Hf3CN2 (space group C2/m) by PET-OMat-S (machine-learned potential) → energy measured from that of the C2/m ordering with an unlike-pair fraction of 50% 3.665 meV/atom
TiNiAl6 (space group C2, No. 5) by vdW-DF3-opt2 (remark: doubtful: it includes the strain energy of another functional's geometry) → energy measured from that of the C2/m ordering with an unlike-pair fraction of 50% -24.49 meV/atom